First-principles data

Within DFT (PBEsol), the BaSr2RhO5(010) surface [Immm] (8.9 Å film) is found to have a specific surface energy of 1.46 J/m².
Within DFT (PBEsol), the PtPdIn(010) surface [C2/m] (6.2 Å film) is found to have a specific surface energy of 1.53 J/m².
Within HSE12, the KCd2Zn2As3(11-20) surface [R-3m] (8.4 Å film) (remark: doubtful: it includes the strain energy of another functional's geometry) is found to have a specific surface energy of 0.44 J/m².
Within vdW-DF-cx, the AgAs2(001) surface [P2_1/c] (15.4 Å film) (remark: doubtful: it includes the strain energy of another functional's geometry) is found to have a specific surface energy of 0.93 J/m².
the YSeO3F(010) surface [P2_1/m] (14.0 Å film) was studied in r²SCAN+D3(BJ)-ATM, where its specific surface energy equals 0.55 J/m².
The (110) surface of SrCuMnSe3 [Cmcm] (7.5 Å film) was studied in r2SCAN meta-GGA, where its specific surface energy equals 0.44 J/m².
Within r2SCAN meta-GGA, the RbAgHgTe2(100) surface [C2/m] (20.6 Å film) is found to have a specific surface energy of 0.16 J/m².
the double perovskite La2NiRuO6(010) surface (5.6 Å film) was studied in r²SCAN+rVV10 (remark: doubtful: it includes the strain energy of another functional's geometry), where its specific surface energy equals 1.54 J/m².
Within r2SCAN meta-GGA, the TiIrAl2(100) surface [I-4m2] (9.7 Å film) is found to have a specific surface energy of 1.98 J/m².
Within DFT-LDA, the IrBiSe(100) surface [P2_1/c] (12.7 Å film) (remark: doubtful: it includes the strain energy of another functional's geometry) is found to have a specific surface energy of 0.98 J/m².
the Fe4PdNi5(110) surface [Pmmm] (8.2 Å film) was studied in SevenNet-l3i5 (machine-learned potential), where its specific surface energy equals 1.73 J/m².
Within r²SCAN+SOC, the (11-20) surface of Nb2VWC3 [R3m] (7.7 Å film) (remark: doubtful: it includes the strain energy of another functional's geometry) is found to have a specific surface energy of 2.98 J/m².
the CaRhSn2(001) surface [Cmcm] (3.7 Å film) was studied in DFT (PBEsol), where its specific surface energy equals 1.18 J/m².
the Ca5Pd4Ag(110) surface [P4/mmm] (9.9 Å film) was studied in optB88-vdW (remark: doubtful: it includes the strain energy of another functional's geometry), where its specific surface energy equals 0.85 J/m².
the Zr2ZnIn(100) surface [I4/mmm] (8.7 Å film) was studied in BEEF-vdW (remark: doubtful: it includes the strain energy of another functional's geometry), where its specific surface energy equals 1.44 J/m².
the ZrPdSi(10-10) surface [P-62m] (22.8 Å film) was studied in PET-OMat-S (machine-learned potential), where its specific surface energy equals 2.04 J/m².
the HfNb3C2N2(010) surface [Cm] (4.6 Å film) was studied in PET-MAD-S 1.6 (machine-learned potential), where its specific surface energy equals 3.15 J/m².
the Mg4ZnIn5(110) surface [P4/mmm] (4.5 Å film) was studied in BEEF-vdW (remark: doubtful: it includes the strain energy of another functional's geometry), where its specific surface energy equals 0.56 J/m².
the CoPtCuAl5(110) surface [P4mm] (10.0 Å film) was studied in HSE12s (remark: doubtful: it includes the strain energy of another functional's geometry), where its specific surface energy equals 1.24 J/m².
Within r2SCAN meta-GGA, the (110) surface of W2IrPt [P4/mmm] (9.6 Å film) is found to have a specific surface energy of 3.33 J/m².
Within HSE06 hybrid DFT, the IrRh2Pt(11-20) surface [R-3m] (8.1 Å film) (remark: doubtful: it includes the strain energy of another functional's geometry) is found to have a specific surface energy of 2.63 J/m².
Within HSE06 hybrid DFT, the CaLaAgSe3(001) surface [P2_1/m] (17.9 Å film) is found to have a specific surface energy of 0.33 J/m².
the CaPd2Au4(101) surface [I4/mmm] (4.2 Å film) was studied in PET-MAD-S 1.6 (machine-learned potential), where its specific surface energy equals 1.19 J/m².
The (100) surface of UPS [P4/nmm] (5.6 Å film) was studied in PBEsol+D4 (remark: doubtful: it includes the strain energy of another functional's geometry), where its specific surface energy equals 1.83 J/m².